{"compound": "amorphous InGaZnO4 with 6.9 OH per nm²", "system": "surface O atom (bonded to H and Ga, and to Mo of the adsorbate; 0.4 Å below the adsorbate-free surface's top heavy atom) beside the adsorbed product of the step O-H* + MoO2Cl2 → O-MoO2Cl* + HCl, coverage 0.86 per nm²", "method": "HSE06 ΔSCF on r2SCAN+rVV10 geometries", "remark": "its lab check passed, but had no case like this; one small patch, and a learned potential made the glass; the surface is metastable, as it has a lower form; the product may have lower forms", "O 1s core-level binding energy (CLBE, from the surface's pre-adsorption vacuum level, aligned to one measured peak) [eV]": 537.22, "O 1s core-level shift with respect to the substrate line [eV]": 2.68}